DFT results

Within r2SCAN+rVV10, Y6C2O (space group C2/m) is found to have an electrons per atom (filled shells, Y 4d) of 1.9, a band centre from the Fermi level (filled shells, Y 4d) of -1.85 eV, an electrons per atom (filled shells, C 2p) of 3.3, a band centre from the Fermi level (filled shells, C 2p) of -2.25 eV, an electrons per atom (filled shells, O 2p) of 4.9 and a band centre from the Fermi level (filled shells, O 2p) of -5.85 eV.
Within r²SCAN, AuCu3-type Tl$_{3}$Tm is found to have a colour CIELAB (L*) of 89, a colour CIELAB (a*) of 1, a colour CIELAB (b*) of 6 and a colour CIELAB (C*) of 6.
Within r²SCAN, ScYS (space group #59) is found to have a mean Bader charge (Y) of 0.74 e, a mean Bader charge (Sc) of 1.12 e and a mean Bader charge (S) of -1.86 e.
CsAuI2Br (space group I4/mmm) was studied in r2SCAN+rVV10, where its computed least direct gap equals 0.55 eV and its computed band gap with spin-orbit coupling equals 0.46 eV.
LaScAs (space group P4/nmm) was studied in r2SCAN+rVV10, where its states at the Fermi level equals 0.45 per eV per atom.
Within r²SCAN, Pd$_{6}$MnW (space group #123) is found to have a resistivity times mean free path along worst axis of 65.0 ×10⁻¹⁶ Ω m² and a spin polarisation of current of 26 %.
Within r2SCAN+U, Fe$_{10}$O$_{11}$ (space group #2) is found to have a mean Bader basin volume (Fe) of 8.8 Å³ and a mean Bader basin volume (O) of 11.7 Å³.
Within r2SCAN+rVV10, Hg2AlSbCl4 (space group Pbcn) is found to have a band centre from the valence band top (filled shells, Sb 5p) of -1.45 eV, an electrons per atom (filled shells, Cl 3p) of 5.5 and a band centre from the valence band top (filled shells, Cl 3p) of -2.32 eV.
Within r²SCAN, Ni5RuPt6 (space group Immm) is found to have a formation energy of -0.1 eV/atom.
Within r2SCAN+rVV10, C$_{4}$H$_{4}$ILiO$_{5}$ (space group #14) is found to have a mean Bader basin volume (Li) of 3.1 Å³, a mean Bader basin volume (H) of 2.8 Å³, a mean Bader basin volume (C) of 8.0 Å³, a mean Bader basin volume (O) of 18.0 Å³ and a mean Bader basin volume (I) of 43.8 Å³.
RhMn$_{2}$Sr$_{3}$O$_{9}$ (space group #164) was studied in r2SCAN+U, where its formation energy equals -2.3 eV/atom.
Cu$_{2}$AgRb$_{2}$Cl$_{6}$ (space group #12) was studied in r2SCAN+rVV10, where its volume equals 26 Å³/atom.
Within r²SCAN, Zn$_{2}$La$_{3}$Si$_{3}$ (space group #63) is found to have a computed band gap of 0.0 eV.
Within r²SCAN, AlZnIr$_{2}$Fe$_{2}$Hf$_{2}$ (space group #115) is found to have a resistivity times mean free path along worst axis of 153 ×10⁻¹⁶ Ω m².
chlorspodiosite (Ca$_{2}$PO$_{4}$Cl) was studied in r²SCAN, where its mean Bader charge (Ca) equals 1.65 e, its mean Bader charge (P) equals 3.87 e, its mean Bader charge (O) equals -1.59 e and its mean Bader charge (Cl) equals -0.81 e.
Within r²SCAN, SnCuSc (space group #186) (remark: metallic, and in good metals electrons carry most of the heat) is found to have a bulk over shear modulus of 1.49, a longitudinal sound speed of 5.16 km/s, a transverse sound speed of 3.07 km/s, a mean sound speed of 3.39 km/s, a Debye temperature of 378 K and a minimum lattice thermal conductivity of 0.88 W/(m K).